## LiNdSe2 [R-3m, rhombohedral]
SevenNet-0 (machine-learned potential) results
isotropic shear modulus μ (Hill approximation): 14.04 GPa
E_Hill: 37.62 GPa
C11: 68.17 GPa
C12: 32.00 GPa
C13: 24.87 GPa
C33: 55.85 GPa

## Zr2Rh4FeNi [Cmmm, orthorhombic]
DFT (PBEsol) results
electronic DOS in a window of about ±0.2 eV centered on the Fermi energy: 0.772 states/eV per atom
degree of spin polarisation around EF: -5.84 %
largest atomic spin magnetic moment: 2.980 μ_B

## ZnSc2HfO6 [P-6m2, hexagonal]
DFT (PBEsol) results
computed band-gap energy: 0.0 eV

## Lu2SnO [P4/nmm, tetragonal], +4.5% uniaxial strain along [110]
SevenNet-l3i5 (machine-learned potential) results
average volume per atom: 21 Å^3/atom

## K2ZrTaC6 [Fm-3m]
DFT-LDA results
E_form: 1.6 eV per atom

## vanadium monoselenide [Cmcm, orthorhombic]
DFT (PBEsol) results
lattice parameter a: 3.781 angstrom
b lattice parameter: 5.960 angstrom
c-axis lattice parameter: 5.939 angstrom
volumetric mass density: 6.449 g/cm³
average nearest-neighbor distance: 2.552 angstrom

## Ti6Co5Ni [Immm, orthorhombic]
r2SCAN meta-GGA results
computed band-gap energy: 0.0 eV

## Ba2LaIrO6 [C2/m, monoclinic], +1% biaxial strain in the (001) plane
DFT (PBEsol) results
electronic DOS in a window of about ±0.2 eV centered on the Fermi energy: 0.353 states/eV per atom
degree of spin polarisation around EF: -90.49 %
largest atomic spin magnetic moment: 0.841 μ_B
E(ε) − E(0): 1.219 meV/atom
⟨σ∥⟩ (tension positive): 1.344 GPa

## RePtSe2Te2 [P-3m1, trigonal]
DFT-LDA results
remark: doubtful
E_form: -0.1 eV per atom

## Ag [Fm-3m], -0.75% biaxial strain in the (110) plane
SevenNet-0 (machine-learned potential) results
E(ε) − E(0): 0.554 meV/atom
⟨σ∥⟩ (tension positive): -0.653 GPa

## rubidium tetrafluoroaurate [P4/mmm, tetragonal]
DFT-LDA results
E_form: -1.8 eV per atom

## Ag6ZnGa [P-6m2, hexagonal]
PET-OMAD-S (machine-learned potential) results
remark: without LO-TO splitting
highest optical phonon frequency at Γ: 189 1/cm

## MnS6F2 [C2/m]
rev-vdW-DF2 results
net magnetic moment μ: 0.6 Bohr magnetons per atom

## CSe [P2_13, cubic]
PBEsol+D3 results
average volume per atom: 17 Å^3/atom

## AuSn4InSb4 [P2], -1.5% uniaxial strain along [001]
DFT (PBEsol) results
lattice parameter a: 6.614 angstrom
b lattice parameter: 6.564 angstrom
c-axis lattice parameter: 6.538 angstrom
volumetric mass density: 8.036 g/cm³
average nearest-neighbor distance: 2.914 angstrom
distance from antimony to the closest atom in its first coordination shell: 2.905 angstrom

## CrB-type yttrium monosilicide
r2SCAN meta-GGA results
electronic DOS in a window of about ±0.2 eV centered on the Fermi energy: 0.480 states/eV per atom
mean Fermi speed: 4.734 10⁵ m/s

## Cs3RbSn4Bi4 [Cm]
r2SCAN meta-GGA results
E_form: -0.4 eV per atom

## PbZnSe2 [P4/mmm, tetragonal]
r2SCAN meta-GGA results
average volume per atom: 23 Å^3/atom

## Au3NbS2Se2 [Cmm2, orthorhombic]
PET-OMat-S (machine-learned potential) results
lowest q = 0 optical phonon frequency ν_opt (minus sign if imaginary): 24.62 1/cm

## Ti2AgAl3 [P63/mmc]
PET-OMat-S (machine-learned potential) results
lowest q = 0 optical phonon frequency ν_opt (minus sign if imaginary): 72.06 1/cm

## SrCaMgH6 [P3m1, trigonal]
DFT-LDA results
E_form: -0.6 eV per atom

## LaBiS [P4/nmm, tetragonal], -1.6% biaxial strain in the (001) plane
r2SCAN meta-GGA results
remark: doubtful: the k-mesh, or the interpolation on it, may be too coarse
electronic DOS in a window of about ±0.2 eV centered on the Fermi energy: 0.081 states/eV per atom

## FeTi2Si2 [C2/m]
DFT (PBEsol) results
remark: doubtful: two programs disagree under PBEsol
589 nm extinction coefficient: 2.817

## In3Al2P3Sb2 [Imm2]
r2SCAN meta-GGA results
orientationally averaged effective hole mass (harmonic average): 0.203 mₑ